Calculated properties

Pd6Ge2Sb (space group P-62m), (10-10) surface, 6.2 Å film
functional: HSE06
theoretical E_gap: 0.00 eV

CsVSSe2 (space group P-1)
functional: r²SCAN+rVV10
maximum atom-resolved spin moment: 1.028 μB

LaScNi2Sn2(10-10) surface (space group P-3m1), 7.6 Å thin film
functional: PET-OMAD-S (machine-learned potential)
surface energy per unit area: 1.45 J m⁻²

RhNi3Al4(110) surface (space group P4/mmm), 10.2 Å thin film
functional: r²SCAN
mean distance to the closest neighbouring atom: 2.455 Å
separation of the film's two opposite outermost atomic planes: 8.417 Å
shortest nearest-neighbor distance: 2.384 Å

Mo2GaC MAX phase (space group P63/mmc), Hf substituting for Mo, 1 in 16
functional: MS-PBEl
N(E) within ~0.4 eV of E_F: 0.566 states/eV per atom

Zn2Sn2GeO8(100) surface (space group C2/m), 5.2 Å thin film
functional: AM05
ionization potential: 6.86 eV

Cs2TeO2F4 (space group C2/m), neutral Cs vacancy, 36-atom supercell, elemental reference states
functional: HSE06
remark: doubtful: it includes the strain energy of another functional's geometry
formation energy: 6.24 eV

L12 TiAl3 (space group Pm-3m), Nb substituting for Ti, 1 in 8
functional: optPBE-vdW
N(E) within ~0.4 eV of E_F: 0.569 states/eV per atom

Fe3Co4 (space group R-3m), neutral Fe vacancy (next to 8 Co), 28-atom cell
functional: HISS
N(E) within ~0.4 eV of E_F: 0.215 states/eV per atom
spin polarisation in the vicinity of the Fermi level: -18.05 %
total spin magnetic moment of the cell: 61.78 μB
maximum atom-resolved spin moment: 3.268 μB

MoFe4 (space group I4/m), (110) surface, 18.0 Å film
functional: MS-B86bl
remark: doubtful
net magnetization: 1.78 Bohr magnetons per atom

Sr2As (space group I4/mmm), neutral Sr vacancy (9-fold site), supercell size: 30 atoms
functional: r²SCAN+D3(BJ)
remark: doubtful: the moment doesn't fit the electron count, so bands are partly filled on this k-mesh
theoretical width of the largest electronic gap close to E_F: 0.360 eV
theoretical ε(lowest unoccupied) − ε(highest occupied): 0.000 eV

Mo3Co2NiSi3 (space group P3m1)
functional: PET-OMat-S (machine-learned potential)
B_0: 179 GPa

InGa3PAs3 (space group R3m)
functional: r²SCAN+D4
ΔH_f: -0.40 eV per atom

Sc5PSe4(100) surface (space group I4/m), 12.8 Å thin film
functional: PBEsol
N(E) within ~0.2 eV of E_F: 0.569 states/eV per atom

Cs2NaAsBr6 (space group Fm-3m), neutral H interstitial, 30-atom cell
functional: DSH
remark: doubtful: the run may have ended in a false, metastable or unconverged electronic or spin state
theoretical width of the largest electronic gap close to E_F: 2.713 eV
theoretical ε(lowest unoccupied) − ε(highest occupied): 0.000 eV
total spin magnetic moment of the cell: 0.500 μB
maximum atom-resolved spin moment: 0.258 μB

ScMnFe4 (space group F-43m)
functional: r²SCAN+rVV10
N(E) within ~0.4 eV of E_F: 1.127 states/eV per atom
spin polarisation in the vicinity of the Fermi level: -55.02 %
maximum atom-resolved spin moment: 3.813 μB

Hf3Ge2 (space group P4/mbm), Mn substituting for Ge, 1 in 12
functional: HISS
N(E) within ~0.4 eV of E_F: 0.463 states/eV per atom
spin polarisation in the vicinity of the Fermi level: 8.23 %
maximum atom-resolved spin moment: 4.063 μB

HfTa3C2 (space group P-3m1), substitutional Na impurity at the Hf site, 16.7% Na doping
functional: LDA
N(E) within ~0.4 eV of E_F: 0.529 states/eV per atom

Na3CrSiCO7 (space group P21/m)
functional: HISS
m_e*: 2.25 m0

Y2NiAl4Si2 (space group C2/m), substitutional Co impurity at the Ni site, 1 in every 4 substituted
functional: LDA
N(E) within ~0.4 eV of E_F: 0.325 states/eV per atom

Ca3Ag2Al7 (space group R-3m), substitutional Pd impurity at the Ag site, 1 in every 8 substituted
functional: AM05
remark: doubtful: it includes the strain energy of another functional's geometry
ΔE_sub: -1.21 eV

In2Sn7(10-10) surface (space group P-31m), 9.8 Å thin film
functional: HSE12s+SOC
WF: 3.98 eV

ZrTi2Sn2Se10 (space group C2/m)
functional: PET-MAD-S 1.6 (machine-learned potential)
remark: doubtful: it includes the strain energy of another functional's geometry
ΔH_f: -0.97 eV per atom

MnZnSnSe4 (space group Imma), neutral interstitial Se, 28-atom supercell, elemental reference states
functional: LDA
remark: doubtful: it includes the strain energy of another functional's geometry
formation energy: 1.21 eV